DFT results

* amorphous Zn74W20In6 oxide: r2SCAN+rVV10 (remark: a learned potential made the glass) ⟨Z*⟩ of In 3.31 e, ⟨Z*⟩ of O -1.96 e, ⟨Z*⟩ of W 5.02 e, ⟨Z*⟩ of Zn 2.18 e
* amorphous Ga61Sn29Hf10 oxide: r2SCAN+rVV10 (remark: a learned potential made the glass) ⟨Z*⟩ of Ga 3.06 e, ⟨Z*⟩ of Hf 4.80 e, ⟨Z*⟩ of O -2.07 e, ⟨Z*⟩ of Sn 4.03 e
* non-crystalline SiBOxNy (Si:B = 76:24, O:N = 60:40): r2SCAN+rVV10 (remark: a learned potential made the glass) ⟨Z*⟩ of B 2.12 e, ⟨Z*⟩ of N -2.04 e, ⟨Z*⟩ of O -1.73 e, ⟨Z*⟩ of Si 3.19 e
* non-crystalline SiCaOxNy (Si:Ca = 63:37, O:N = 48:52): r2SCAN+rVV10 (remark: a learned potential made the glass) ⟨Z*⟩ of Ca 2.40 e, ⟨Z*⟩ of N -2.32 e, ⟨Z*⟩ of O -1.99 e, ⟨Z*⟩ of Si 3.04 e